Calculated properties

crystal & symmetry & case & observed & functional & result \\
\hline
Fe12As5 & R32 & - & - & r²SCAN & largest local moment 2.99 Bohr magnetons; spontaneous magnetization 1.51 T; absolute value of the spin polarization at EF 39 % \\
CdMnS2 & P3m1 & (10-10)-oriented surface & - & r²SCAN & surface formation energy 0.5 J m⁻² \\
LaVGe3 & P63/mmc & (11-20)-oriented surface & - & PBEsol & work function φ 4.3 eV \\
rock-salt CaTe & Fm-3m & - & cohesive energy = 662 kJ/mol, or 3.43 eV per atom (heats of formation) & AFQMC on cohesion (with the RPA's size correction) & atomisation energy per atom calculated with AFQMC 3.99 eV/atom; ratio of the correlation contribution to the total cohesive energy 29 % \\
Sb16Te3 & R-3m & - & - & r²SCAN+rVV10 & ΔHf 0.0 eV/atom \\
BaSrCa2Si2O8 & P-3 & - & - & the RPA on formation and cohesion (on r²SCAN's orbitals) & RPA cohesive energy 5.76 eV/atom; energy of formation from the elements within the RPA -3.26 eV/atom \\
Ca5Y3S8 & R-3m & - & - & r²SCAN & magnetic moment per atom 0.0 μB per atom \\
Nb5Ge3 & I4/mcm & - & - & PBEsol+DMFT at 600 K with a fixed double counting & magnetic-ion PDOS normalized to the total DOS at the poorer DMFT gap edge (0 when the gap is absent or determined by a wide band) 0.00 % \\
CaFeO(AsO4) & P212121 & - & - & r²SCAN+U & crystal density 4.15 g/cm3; energy relative to the most stable decomposition products 49 meV/atom \\
ordered Sr0.5Ca0.5O2 & C2 & - & - & r²SCAN & crystal density 3.83 g/cm3; energy relative to the most stable decomposition products 13 meV/atom; crystal binding energy relative to isolated atoms 4.64 eV/atom \\
PdAl2 & Fm-3m & - & - & revTPSS & magnetic moment per atom 0.0 μB per atom \\
Ca2Al3Si & R-3m & (0001)-oriented surface & - & r²SCAN & surface formation energy 0.9 J m⁻² \\
defect chalcopyrite CdGa2Te4 & - & (103)-oriented surface & - & r²SCAN+rVV10 & surface formation energy 0.5 J m⁻² \\
monoclinic InVO4 & C2/m & - & InVO4 (phase not stated): density = 4.61 g/cm³ (crystalline phase) & r²SCAN & crystal density 4.60 g/cm3; energy relative to the most stable decomposition products 24 meV/atom; crystal binding energy relative to isolated atoms 5.31 eV/atom \\
YFe4Si2 & Pnnm & no spin & - & r²SCAN & computed bandgap energy 0.0 eV \\
YSbS4 & P-1 & - & - & r²SCAN+rVV10 & V/N 26 Å^3/atom \\